First-principles data

Compound; Space group; System; Method; Result
TaW3; Immm; -; AM05+SOC; "DOS near EF (about ±0.2 eV) 0.350 states/eV per atom; average band velocity magnitude at EF 7.532 10⁵ m/s"
F₆GeKLi; P312; -; r2SCAN+D3(BJ)-ATM; low-frequency dielectric constant 4.6
KC2O2; C2/m; -; HISS+SOC; calculated band gap 4.60 eV
Cs₂GeP₂; Ibam; (100)-plane biaxial strain: -3.6%; r2SCAN; "energy difference ΔE with respect to the unstrained lattice 16.37 meV per atom; mean in-plane normal stress in the tension-positive convention -2.151 GPa"